WC run on orthorhombic ordered Ti₀.₅Hf₀.₅O₂ [#65] finished: cell volume per atom = 11.4 Å³/atom